## La2Ni2Sn in P4/mbm, (100) surface, 3.7 Å film
DFT-r2SCAN results
⟨d$_{NN}$⟩: 2.510 angstrom
film thickness measured between the outermost atomic centers: 2.781 angstrom
shortest interatomic distance: 2.391 angstrom

## TiCuGeSi in P4/nmm, (100) surface plane, thickness t = 7.2 Å
DFT-r2SCAN results
⟨d$_{NN}$⟩: 2.499 angstrom
film thickness measured between the outermost atomic centers: 5.902 angstrom
shortest interatomic distance: 2.443 angstrom

## Hf$_{2}$Pt$_{3}$S$_{7}$Se$_{3}$ in Cm, two-dimensional structure, 2-layer-thick film
r2SCAN+D3(BJ) results
⟨d$_{NN}$⟩: 2.452 angstrom
thickness between the outermost atoms: 9.202 angstrom
mean interlayer distance: 5.805 angstrom

## In$_{2}$PAs in Pmn2$_{1}$, (100) surface plane, thickness t = 6.3 Å
DFT-HSE06 results
⟨d$_{NN}$⟩: 2.569 angstrom
film thickness measured between the outermost atomic centers: 4.847 angstrom
shortest interatomic distance: 2.513 angstrom

## Sc$_{4}$Te$_{4}$Se in C2/m, (110) surface plane, thickness t = 3.8 Å
DFT-r2SCAN results
⟨d$_{NN}$⟩: 2.733 angstrom
film thickness measured between the outermost atomic centers: 3.774 angstrom
shortest interatomic distance: 2.611 angstrom

## SrMgSn in Pnma, (100) surface plane, thickness t = 8.1 Å
DFT-r2SCAN results
⟨d$_{NN}$⟩: 3.003 angstrom
film thickness measured between the outermost atomic centers: 7.291 angstrom
shortest interatomic distance: 2.740 angstrom

## barium triselenide (BaSe$_{3}$) in Cmcm, (001) surface plane, thickness t = 8.8 Å
DFT-HSE06 results
⟨d$_{NN}$⟩: 2.579 angstrom
film thickness measured between the outermost atomic centers: 6.430 angstrom
shortest interatomic distance: 2.358 angstrom

## Y$_{3}$Se$_{2}$ in R$\bar{3}$m, (11$\bar{2}$0) surface plane, thickness t = 7.8 Å
DFT-r2SCAN results
⟨d$_{NN}$⟩: 2.795 angstrom
film thickness measured between the outermost atomic centers: 6.258 angstrom
shortest interatomic distance: 2.731 angstrom

## TiIn, (001) film, about 10 Å thick ({10-10} on the underlying hexagonal axes), with Au for the outermost In
DFT-PBEsol results
⟨d$_{NN}$⟩: 2.778 angstrom
thickness between the outermost atoms: 7.837 angstrom
separation between a replacement atom and the closest atom in the rest of the thin film: 2.657 angstrom

## RhPtNi$_{2}$ in P4mm, (110) surface plane, thickness t = 7.5 Å
DFT-PBEsol results
⟨d$_{NN}$⟩: 2.437 angstrom
film thickness measured between the outermost atomic centers: 5.673 angstrom
shortest interatomic distance: 2.349 angstrom

## Au5Cu4 in I4/mmm, (001) surface, 3.6 Å film
DFT-r2SCAN results
⟨d$_{NN}$⟩: 2.526 angstrom
film thickness measured between the outermost atomic centers: 1.867 angstrom
shortest interatomic distance: 2.383 angstrom

## Ta$_{2}$CN in Cmc2$_{1}$, (110) surface plane, thickness t = 12.4 Å
DFT-r2SCAN results
⟨d$_{NN}$⟩: 2.166 angstrom
film thickness measured between the outermost atomic centers: 11.28 angstrom
shortest interatomic distance: 2.042 angstrom

## CaPdBi, (100) film, about 11 Å thick (on the ordered crystal's own axes), with In for the outermost Bi
DFT-PBEsol results
⟨d$_{NN}$⟩: 2.799 angstrom
thickness between the outermost atoms: 11.02 angstrom
separation between a replacement atom and the closest atom in the rest of the thin film: 2.637 angstrom

## rock-salt silver monochloride, (001) surface plane, thickness t = 10.9 Å
DFT-r2SCAN results
⟨d$_{NN}$⟩: 2.741 angstrom
film thickness measured between the outermost atomic centers: 8.489 angstrom
shortest interatomic distance: 2.714 angstrom

## Fe$_{5}$O$_{8}$ in C2/m, (100) surface plane, thickness t = 4.8 Å
DFT-r2SCAN results
⟨d$_{NN}$⟩: 1.828 angstrom
film thickness measured between the outermost atomic centers: 2.638 angstrom
shortest interatomic distance: 1.805 angstrom

## FeBi$_{2}$F$_{8}$ in C2/m, (010) surface plane, thickness t = 3.7 Å
DFT-HSE06 results
⟨d$_{NN}$⟩: 2.056 angstrom
film thickness measured between the outermost atomic centers: 2.701 angstrom
shortest interatomic distance: 1.947 angstrom

## Pt$_{3}$Si in Pnma, (001) surface plane, thickness t = 11.0 Å
DFT-r2SCAN results
⟨d$_{NN}$⟩: 2.352 angstrom
film thickness measured between the outermost atomic centers: 9.986 angstrom
shortest interatomic distance: 2.278 angstrom

## Zr$_{4}$C$_{2}$SbS in P$\bar{6}$m2, (11$\bar{2}$0) surface plane, thickness t = 8.5 Å
DFT-r2SCAN results
⟨d$_{NN}$⟩: 2.371 angstrom
film thickness measured between the outermost atomic centers: 7.719 angstrom
shortest interatomic distance: 2.203 angstrom

## Cd$_{4}$ZnS$_{4}$Te in I$\bar{4}$m2, (100) surface plane, thickness t = 6.2 Å
DFT-HSE06 results
⟨d$_{NN}$⟩: 2.478 angstrom
shortest interatomic distance: 2.321 angstrom

## ZrSn$_{4}$S$_{2}$Se$_{8}$ in Cm, two-dimensional structure, 2-layer-thick film
r2SCAN+D3(BJ) results
⟨d$_{NN}$⟩: 2.659 angstrom
thickness between the outermost atoms: 9.581 angstrom
mean interlayer distance: 6.225 angstrom

## CoRhAs$_{2}$ in P2$_{1}$/m, (010) surface plane, thickness t = 3.5 Å
DFT-r2SCAN results
⟨d$_{NN}$⟩: 2.339 angstrom
film thickness measured between the outermost atomic centers: 2.466 angstrom
shortest interatomic distance: 2.308 angstrom

## BaGdO$_{2}$ in R$\bar{3}$m, (11$\bar{2}$0) surface plane, thickness t = 5.3 Å
DFT-PBEsol results
⟨d$_{NN}$⟩: 2.424 angstrom
film thickness measured between the outermost atomic centers: 4.407 angstrom
shortest interatomic distance: 2.286 angstrom

## Hf$_{2}$Rh$_{6}$C in Fm$\bar{3}$m, (111) surface plane, thickness t = 18.3 Å
DFT-r2SCAN results
⟨d$_{NN}$⟩: 2.189 angstrom
film thickness measured between the outermost atomic centers: 16.00 angstrom
shortest interatomic distance: 1.979 angstrom

## α-PbO2 in Pbcn, (010) surface, 5.9 Å film
DFT-r2SCAN results
⟨d$_{NN}$⟩: 2.104 angstrom
film thickness measured between the outermost atomic centers: 4.904 angstrom
shortest interatomic distance: 2.093 angstrom

## IrNi5Zn4 in P4/mmm, (110) surface, 3.7 Å film
DFT-r2SCAN results
⟨d$_{NN}$⟩: 2.418 angstrom
film thickness measured between the outermost atomic centers: 2.431 angstrom
shortest interatomic distance: 2.346 angstrom

## Fe$_{2}$Co$_{3}$Ge in P$\bar{3}$m1, (10$\bar{1}$0) surface plane, thickness t = 6.9 Å
DFT-r2SCAN results
⟨d$_{NN}$⟩: 2.391 angstrom
film thickness measured between the outermost atomic centers: 5.755 angstrom
shortest interatomic distance: 2.329 angstrom

## Pd$_{8}$AuZn$_{2}$ in C2/m, (001) surface plane, thickness t = 5.9 Å
DFT-r2SCAN results
⟨d$_{NN}$⟩: 2.628 angstrom
film thickness measured between the outermost atomic centers: 5.252 angstrom
shortest interatomic distance: 2.593 angstrom

## HfZr$_{2}$ in P6/mmm, (10$\bar{1}$0) surface plane, thickness t = 17.1 Å
DFT-r2SCAN results
⟨d$_{NN}$⟩: 2.946 angstrom
film thickness measured between the outermost atomic centers: 15.81 angstrom
shortest interatomic distance: 2.843 angstrom

## NiAu4 in I4/m, (100) surface, 9.5 Å film
DFT-r2SCAN results
⟨d$_{NN}$⟩: 2.666 angstrom
film thickness measured between the outermost atomic centers: 8.812 angstrom
shortest interatomic distance: 2.594 angstrom

## potassium hexafluoroiridate(V) (KIrF$_{6}$) in R$\bar{3}$m, (11$\bar{2}$0) surface plane, thickness t = 3.8 Å
DFT-HSE06 results
⟨d$_{NN}$⟩: 1.988 angstrom
film thickness measured between the outermost atomic centers: 2.560 angstrom
shortest interatomic distance: 1.869 angstrom

## YPd$_{3}$Au$_{4}$ in I4/mmm, (100) surface plane, thickness t = 4.1 Å
DFT-r2SCAN results
⟨d$_{NN}$⟩: 2.794 angstrom
film thickness measured between the outermost atomic centers: 2.476 angstrom
shortest interatomic distance: 2.765 angstrom

## Ti$_{3}$MoCo$_{2}$ in P4/mmm, (101) surface plane, thickness t = 11.4 Å
DFT-r2SCAN results
⟨d$_{NN}$⟩: 2.495 angstrom
film thickness measured between the outermost atomic centers: 10.23 angstrom
shortest interatomic distance: 2.346 angstrom